Simulation summary

| crystal | case | functional | remark | ΔE relative to AbC AbC stacking [meV per unit cell] | interlayer separation measured between the facing planes of atoms [Å] | electrostatic potential offset between vacuum plateaus (top minus bottom) [mV] |
|---|---|---|---|---|---|---|
| monolayer PtSSe on monolayer SnS₂, S-Pt-Se from the bottom, in the stacking halfway between AbC AbC and AbC BcA | sites lettered from the bottom, anions in capitals, strained to a common lattice | r²SCAN+rVV10 | not checked against measurements | 20.78 | 3.086 | 625.7 |